HSE06-D3(BJ)//r2SCAN+rVV10 gives the etch step (*Si)2(*SiF)SiF + HCl(g) → (*Si)2SiClF + *SiHF (HCl breaking the Si-Si dimer bond) on F-Si(100) surface (2×1, 1 F on each dimer atom) (supercell cross-section 1.18 nm²) (remark: not checked against measurements) an adsorption energy ΔE_ads of the unreacted species (more negative = more strongly bound) of -0.19 eV and a ΔE (separated reactants → product) of -1.09 eV. HSE06-D3(BJ)//r2SCAN+rVV10 with a ωB97M-V cluster correction predicts that the etch step (*O)2SiF2 + CF2(g) → (*O)SiF2-CF2-*O (CF2 inserting into the Si-O back bond; once the site has reacted with 1 HF) on amorphous SiO2 with a surface OH concentration of 4.1 × 10¹⁴ cm⁻² (cleaving the 1.61 Å bond of one Si at the site, initially bound to F (1.57, 1.58 Å) and O (1.59, 1.61 Å), 1.45 nm² slab cell) (remark: not checked against measurements; one patch of a glass that a learned potential made; one site of one small amorphous model; the surface is metastable, as it has a lower form) has an adsorption energy ΔE_ads of the unreacted species (more negative = more strongly bound) of -0.35 eV and a ΔE (separated reactants → product) of -0.72 eV.